Simulation summary

With r2SCAN+U+rVV10, we obtain for LiTl2MnCl5 (Cmc21) a splitting between the top valence band and the next same-spin band of 0.26 eV.
With DFT-r2SCAN, we obtain for monoclinic AuNiSe4 (P2/m) a spin-wave bandwidth of 356 meV.